Simulation summary

We ran DFT-r2SCAN on orthorhombic YSc$_{2}$Zn [Immm, no. 71] and found that its per-atom electron population of the occupied Y(4d) states is 2.4, its band center ε_4d − E$_{F}$ of occupied Y states is -1.27 eV, its per-atom electron population of the occupied Sc(3d) states is 1.9, its band center ε_3d − E$_{F}$ of occupied Sc states is -0.83 eV, its per-atom electron population of the occupied Zn(3d) states is 9.9 and its band center ε_3d − E$_{F}$ of occupied Zn states is -7.10 eV. When rhombohedral RbLaO$_{2}$ [R-3m, no. 166] is calculated with DFT-r2SCAN, the per-atom electron population of the occupied O(2p) states is 4.9 and the occupied O 2p band centre relative to the VBM is -0.85 eV. When MgHg2CdTe4 [I-42m] is calculated with r²SCAN+rVV10, the per-atom electron population of the occupied Hg(5d) states is 10, the occupied Hg 5d band centre relative to the VBM is -6.67 eV, the per-atom electron population of the occupied Cd(4d) states is 10, the occupied Cd 4d band centre relative to the VBM is -8.36 eV, the per-atom electron population of the occupied Te(5s) states is 1.9 and the occupied Te 5s band centre relative to the VBM is -10.93 eV. When monoclinic C$_{2}$H$_{8}$N$_{2}$ [P2$_{1}$/c, no. 14] is calculated with r²SCAN+rVV10, the per-atom electron population of the occupied C(2p) states is 2.9, the occupied C 2p band centre relative to the VBM is -5.41 eV, the per-atom electron population of the occupied H(1s) states is 0.6, the occupied H 1s band centre relative to the VBM is -5.66 eV, the per-atom electron population of the occupied N(2p) states is 4.1 and the occupied N 2p band centre relative to the VBM is -4.35 eV. We ran r²SCAN+U on V2O(BO3) [P21/c] and found that its per-atom electron population of the occupied V(3d) states is 3.3, its band center ε_3d − E$_{F}$ of occupied V states is -2.19 eV, its per-atom electron population of the occupied B(2p) states is 1.0, its band center ε_2p − E$_{F}$ of occupied B states is -7.84 eV, its per-atom electron population of the occupied O(2p) states is 5.0 and its band center ε_2p − E$_{F}$ of occupied O states is -5.94 eV. When triclinic C$_{7}$H$_{11}$NO$_{4}$S [P-1, no. 2] is calculated with r²SCAN+rVV10, the per-atom electron population of the occupied C(2p) states is 2.9, the occupied C 2p band centre relative to the VBM is -4.18 eV, the per-atom electron population of the occupied H(1s) states is 0.6, the occupied H 1s band centre relative to the VBM is -5.68 eV, the per-atom electron population of the occupied O(2p) states is 4.9 and the occupied O 2p band centre relative to the VBM is -3.08 eV. When orthorhombic ScHf$_{7}$Zr$_{2}$ [Cmmm, no. 65] is calculated with DFT-r2SCAN, the per-atom electron population of the occupied Sc(3d) states is 1.8, the band center ε_3d − E$_{F}$ of occupied Sc states is -1.23 eV, the per-atom electron population of the occupied Hf(5d) states is 3.0, the band center ε_5d − E$_{F}$ of occupied Hf states is -1.48 eV, the per-atom electron population of the occupied Zr(4d) states is 3.3 and the band center ε_4d − E$_{F}$ of occupied Zr states is -1.55 eV. We ran DFT-r2SCAN on rhombohedral La$_{4}$MgZn$_{2}$Ga [R-3m, no. 166] and found that its per-atom electron population of the occupied Ga(4s) states is 1.2, its band center ε_4s − E$_{F}$ of occupied Ga states is -5.88 eV, its per-atom electron population of the occupied Ga(4p) states is 2.1 and its band center ε_4p − E$_{F}$ of occupied Ga states is -1.29 eV. We ran r²SCAN+rVV10 on La2InTe [Pmmm] and found that its per-atom electron population of the occupied In(5p) states is 2.1, its band center ε_5p − E$_{F}$ of occupied In states is -0.74 eV, its per-atom electron population of the occupied Te(5s) states is 1.6, its band center ε_5s − E$_{F}$ of occupied Te states is -11.57 eV, its per-atom electron population of the occupied Te(5p) states is 4.4 and its band center ε_5p − E$_{F}$ of occupied Te states is -3.30 eV. We ran DFT-r2SCAN on trigonal K$_{3}$TmSb$_{2}$O$_{6}$ [P-3m1, no. 164] and found that its per-atom electron population of the occupied Sb(5p) states is 1.8, its occupied Sb 5p band centre relative to the VBM is -3.11 eV, its per-atom electron population of the occupied O(2p) states is 5.1 and its occupied O 2p band centre relative to the VBM is -2.09 eV. We ran DFT-r2SCAN on tetragonal Ca$_{5}$In$_{2}$Ge [I4/mcm, no. 140] and found that its per-atom electron population of the occupied Ge(4p) states is 4.1 and its band center ε_4p − E$_{F}$ of occupied Ge states is -1.38 eV. We ran DFT-r2SCAN on orthorhombic Li$_{2}$PtTeO$_{6}$ [Pnn2, no. 34] and found that its per-atom electron population of the occupied Pt(5d) states is 7.6, its occupied Pt 5d band centre relative to the VBM is -3.66 eV, its per-atom electron population of the occupied Te(5s) states is 0.8, its occupied Te 5s band centre relative to the VBM is -10.31 eV, its per-atom electron population of the occupied Te(5p) states is 1.3 and its occupied Te 5p band centre relative to the VBM is -6.25 eV. We ran DFT-r2SCAN on tetragonal LaPd$_{4}$Cu$_{2}$ [I4/mmm, no. 139] and found that its per-atom electron population of the occupied Cu(3d) states is 9.8 and its band center ε_3d − E$_{F}$ of occupied Cu states is -2.38 eV. When orthorhombic SrLaAsO [Pmc2$_{1}$, no. 26] is calculated with r²SCAN+rVV10, the per-atom electron population of the occupied As(4p) states is 4.3, the occupied As 4p band centre relative to the VBM is -1.29 eV, the per-atom electron population of the occupied O(2p) states is 5.0 and the occupied O 2p band centre relative to the VBM is -3.43 eV. We ran DFT-r2SCAN on monoclinic NiIr$_{3}$Ge$_{4}$ [Pm, no. 6] and found that its per-atom electron population of the occupied Ni(3d) states is 8.9, its band center ε_3d − E$_{F}$ of occupied Ni states is -1.95 eV, its per-atom electron population of the occupied Ir(5d) states is 8.1, its band center ε_5d − E$_{F}$ of occupied Ir states is -3.04 eV, its per-atom electron population of the occupied Ge(4s) states is 1.4 and its band center ε_4s − E$_{F}$ of occupied Ge states is -9.20 eV. When hexagonal La$_{2}$CuGe$_{3}$ [P-6m2, no. 187] is calculated with DFT-r2SCAN, the per-atom electron population of the occupied La(5d) states is 2.1, the band center ε_5d − E$_{F}$ of occupied La states is -2.15 eV, the per-atom electron population of the occupied La(4f) states is 0.2, the band center ε_4f − E$_{F}$ of occupied La states is -1.43 eV, the per-atom electron population of the occupied Cu(3d) states is 9.7 and the band center ε_3d − E$_{F}$ of occupied Cu states is -3.01 eV. When triclinic TlCu$_{5}$V$_{3}$O$_{13}$ [P-1, no. 2] is calculated with r²SCAN+U, the per-atom electron population of the occupied V(3d) states is 2.9, the occupied V 3d band centre relative to the VBM is -3.51 eV, the per-atom electron population of the occupied O(2p) states is 4.9 and the occupied O 2p band centre relative to the VBM is -2.89 eV. We ran r²SCAN+rVV10 on trigonal CaPbMgCl$_{6}$ [P-31c, no. 163] and found that its per-atom electron population of the occupied Pb(6s) states is 2.0, its occupied Pb 6s band centre relative to the VBM is -5.81 eV, its per-atom electron population of the occupied Pb(6p) states is 1.2, its per-atom electron population of the occupied Cl(3p) states is 5.7 and its occupied Cl 3p band centre relative to the VBM is -1.77 eV. We ran DFT-r2SCAN on tetragonal MoPt$_{12}$Cu$_{3}$ [P4/mmm, no. 123] and found that its per-atom electron population of the occupied Mo(4d) states is 5.1, its band center ε_4d − E$_{F}$ of occupied Mo states is -3.62 eV, its per-atom electron population of the occupied Pt(5d) states is 8.9, its band center ε_5d − E$_{F}$ of occupied Pt states is -3.62 eV, its per-atom electron population of the occupied Cu(3d) states is 9.7 and its band center ε_3d − E$_{F}$ of occupied Cu states is -2.27 eV. When monoclinic LaMg$_{3}$Ge$_{2}$ [C2/m, no. 12] is calculated with DFT-r2SCAN, the per-atom electron population of the occupied La(5d) states is 2.4, the band center ε_5d − E$_{F}$ of occupied La states is -2.22 eV, the per-atom electron population of the occupied La(4f) states is 0.2, the band center ε_4f − E$_{F}$ of occupied La states is -1.66 eV, the per-atom electron population of the occupied Ge(4s) states is 1.6 and the band center ε_4s − E$_{F}$ of occupied Ge states is -8.86 eV. We ran DFT-r2SCAN on KAg2ZnF5 [Immm] and found that its per-atom electron population of the occupied K(3p) states is 6.0, its occupied K 3p band centre relative to the VBM is -11.80 eV, its per-atom electron population of the occupied Ag(4d) states is 10, its occupied Ag 4d band centre relative to the VBM is -0.91 eV, its per-atom electron population of the occupied Zn(3d) states is 9.9 and its occupied Zn 3d band centre relative to the VBM is -4.00 eV. We ran r²SCAN+rVV10 on monoclinic Cs$_{4}$HBrCl$_{2}$ [P2/m, no. 10] and found that its per-atom electron population of the occupied Cl(3p) states is 5.8 and its occupied Cl 3p band centre relative to the VBM is -2.53 eV. When CePdGeH [P4/nmm] is calculated with DFT-r2SCAN, the per-atom electron population of the occupied Ge(4s) states is 1.4, the band center ε_4s − E$_{F}$ of occupied Ge states is -8.76 eV, the per-atom electron population of the occupied Ge(4p) states is 2.8, the band center ε_4p − E$_{F}$ of occupied Ge states is -2.76 eV, the per-atom electron population of the occupied H(1s) states is 1.1 and the band center ε_1s − E$_{F}$ of occupied H states is -4.35 eV. We ran DFT-r2SCAN on orthorhombic Mg$_{3}$Pt$_{4}$Ga$_{4}$ [Immm, no. 71] and found that its per-atom electron population of the occupied Pt(5d) states is 9.2, its band center ε_5d − E$_{F}$ of occupied Pt states is -3.66 eV, its per-atom electron population of the occupied Ga(4s) states is 1.2, its band center ε_4s − E$_{F}$ of occupied Ga states is -6.63 eV, its per-atom electron population of the occupied Ga(4p) states is 2.3 and its band center ε_4p − E$_{F}$ of occupied Ga states is -3.92 eV. When triclinic C$_{22}$H$_{24}$O$_{16}$Pr$_{2}$ [P-1, no. 2] is calculated with r²SCAN+rVV10, the per-atom electron population of the occupied Pr(5d) states is 1.1, the occupied Pr 5d band centre relative to the VBM is -3.73 eV, the per-atom electron population of the occupied H(1s) states is 0.6, the occupied H 1s band centre relative to the VBM is -5.31 eV, the per-atom electron population of the occupied C(2p) states is 2.6 and the occupied C 2p band centre relative to the VBM is -4.48 eV. We ran DFT-r2SCAN on Bi3ZrNbO9 [P21] and found that its per-atom electron population of the occupied Bi(6s) states is 1.8, its occupied Bi 6s band centre relative to the VBM is -7.93 eV, its per-atom electron population of the occupied Bi(6p) states is 1.3, its occupied Bi 6p band centre relative to the VBM is -3.41 eV, its per-atom electron population of the occupied Zr(4d) states is 1.8 and its occupied Zr 4d band centre relative to the VBM is -3.21 eV. When orthorhombic Y$_{2}$IrPtIn$_{4}$ [Amm2, no. 38] is calculated with DFT-r2SCAN, the per-atom electron population of the occupied In(5s) states is 1.1, the band center ε_5s − E$_{F}$ of occupied In states is -6.14 eV, the per-atom electron population of the occupied In(5p) states is 2.2 and the band center ε_5p − E$_{F}$ of occupied In states is -3.07 eV. We ran DFT-r2SCAN on monoclinic CaGaGe$_{3}$ [P2$_{1}$/m, no. 11] and found that its per-atom electron population of the occupied Ge(4p) states is 3.0 and its band center ε_4p − E$_{F}$ of occupied Ge states is -3.35 eV. When tetragonal YNbSn [P4/nmm, no. 129] is calculated with DFT-r2SCAN, the per-atom electron population of the occupied Sn(5p) states is 3.1 and the band center ε_5p − E$_{F}$ of occupied Sn states is -2.45 eV. We ran DFT-r2SCAN on tetragonal La$_{2}$Pt$_{4}$AlSn$_{3}$ [P-4m2, no. 115] and found that its per-atom electron population of the occupied Al(3p) states is 2.1, its band center ε_3p − E$_{F}$ of occupied Al states is -3.12 eV, its per-atom electron population of the occupied Sn(5s) states is 1.3, its band center ε_5s − E$_{F}$ of occupied Sn states is -8.06 eV, its per-atom electron population of the occupied Sn(5p) states is 2.7 and its band center ε_5p − E$_{F}$ of occupied Sn states is -3.41 eV. When orthorhombic EuMgH$_{4}$ [Cmc2$_{1}$, no. 36] is calculated with DFT-r2SCAN, the per-atom electron population of the occupied Eu(5d) states is 1.6, the occupied Eu 5d band centre relative to the VBM is -4.70 eV, the per-atom electron population of the occupied Eu(4f) states is 6.9, the occupied Eu 4f band centre relative to the VBM is -0.32 eV, the per-atom electron population of the occupied H(1s) states is 1.4 and the occupied H 1s band centre relative to the VBM is -4.85 eV. We ran r²SCAN+rVV10 on Na4Ce3PaSe8 [R-3m] and found that its per-atom electron population of the occupied Se(4p) states is 4.7 and its band center ε_4p − E$_{F}$ of occupied Se states is -3.78 eV.